DFT results

Calculations on monoclinic NbV2Se6 (C2/m, #12) with r2SCAN+rVV10 yield a layer net moment of 3.02 μB per formula unit, a layer thickness between outermost nuclei of 3.17 Å, a layer strain when freed of 0.0 %, a layer spacing in the crystal of 6.33 Å and a shortest contact between layers of 3.68 Å.
With r2SCAN with HSE06 band edges, we obtain for Zn on Cu's site in stannite CuZn2InS4 (I-42m) (in the growth that favours it most) a formation energy with Fermi level in mid gap of 0.11 eV.